* C2N2O (Cmce): DFT (PBEsol) (remark: doubtful: it includes the strain energy of another functional's geometry) formation enthalpy 0.5 eV per atom
* AgGaSe2 (P3m1): HSE06 hybrid DFT (remark: doubtful: it includes the strain energy of another functional's geometry) formation enthalpy -0.4 eV per atom; vs observed: AgGaSe2 (I-42d): formation enthalpy = -239.4 kJ/mol (298 K, EMF)
* CuTePSe (R3m): SCAN+rVV10 formation enthalpy 0.1 eV per atom
* HoIn2O4Cl (P4/mmm): DFT (PBEsol) formation enthalpy -1.9 eV per atom
* AuIr2Lu2YMg3 (Amm2): HSE06 hybrid DFT (remark: doubtful: it includes the strain energy of another functional's geometry) formation enthalpy -0.7 eV per atom
* HfCu2Zn (P4/mmm): BEEF-vdW formation enthalpy -0.1 eV per atom
* Sn2CoN2 (I4/mmm): MACE-MPA-0 (machine-learned potential) (remark: doubtful: it relaxed to a cell whose proportions differ from the given one's by over 8%) formation enthalpy 0.4 eV per atom
* Fe4Co2PdNi (Amm2): PET-OMat-S (machine-learned potential) formation enthalpy 0.0 eV per atom